{"compound": "orthorhombic bismuth vanadium tetraoxide", "space_group": "Pbcn", "system": "(010) face, 5.9 Å thick film", "method": "r²SCAN", "electron affinity (EA) [eV]": 4.62}
{"compound": "trigonal Ca2I6Mn", "space_group": "P-31m", "system": "freestanding sheet, layer number N = 1", "method": "LDA", "electron affinity (EA) [eV]": 4.13}
{"compound": "trigonal ordered AlP0.75As0.25", "space_group": "P3m1", "system": "(11-20) face, 9.7 Å thick film", "method": "HSE06", "electron affinity (EA) [eV]": 3.64}
{"compound": "orthorhombic MgO2Sn", "space_group": "Ama2", "system": "(100) face, 14.5 Å thick film", "method": "HSE06", "electron affinity (EA) [eV]": 2.09}
{"compound": "GaSF", "system": "neutral Ga vacancy in a sheet, 48-atom cell", "method": "r²SCAN", "remark": "doubtful", "electron affinity (EA) [eV]": 6.15}
{"compound": "MgBeZn2Te4", "space_group": "P3m1", "system": "(11-20) surface, 8.5 Å film", "method": "PBEsol", "electron affinity (EA) [eV]": 3.10}
{"compound": "rhombohedral Pb3S3SeSn", "space_group": "R3m", "system": "(11-20) face, 6.3 Å thick film", "method": "HSE06", "remark": "doubtful: the cell's symmetry or starting geometry may have kept it from a lower structure", "electron affinity (EA) [eV]": 3.66}
{"compound": "KBaHgSb", "space_group": "F-43m", "system": "(110) surface, 11.6 Å film", "method": "r²SCAN", "electron affinity (EA) [eV]": 1.99}
{"compound": "rhombohedral Cd3Mg2Se3Te2", "space_group": "R3m", "system": "(11-20) face, 4.4 Å thick film", "method": "HSE06", "electron affinity (EA) [eV]": 3.22}
{"compound": "monoclinic ordered In0.4Al0.6As", "space_group": "Cm", "system": "(010) face, 6.2 Å thick film", "method": "HSE06", "electron affinity (EA) [eV]": 4.64}
{"compound": "cubic F6FeY", "space_group": "Fm-3m", "system": "(001) face, 12.3 Å thick film", "method": "r²SCAN", "electron affinity (EA) [eV]": 6.17}
{"compound": "orthorhombic CdHg2Se5Zn2", "space_group": "Imm2", "system": "(100) face, 4.2 Å thick film", "method": "r²SCAN", "electron affinity (EA) [eV]": 3.84}